DFT results

## CaMg5GaSn (C2/c, No. 15)
DFT (r2SCAN) results
mean Sn-site bond distance (CN = 9): 3.017 Å